Compound, Theory, W_sep [J m-2], Shortest nearest-neighbor distance across the interface [Å], Interface dipole (ID) [eV]
Fm-3m K2PtCl6(100) on Fm-3m RbCl(100), r²SCAN+rVV10, 0.178, 3.34, 0.322